First-principles data

formula  system  functional  remark  quadrupole coupling C_Q of ¹¹⁵In [MHz]
amorphous phase of InGaZnO4 (270 K/ps quench)  In atom (bonded to 5 O at 2.04 to 2.25 Å), melt-quench model no. 3, without defects  HSE06 on r²SCAN geometries  such values missed their lab check, which had only other elements; a learned potential made the glass  -224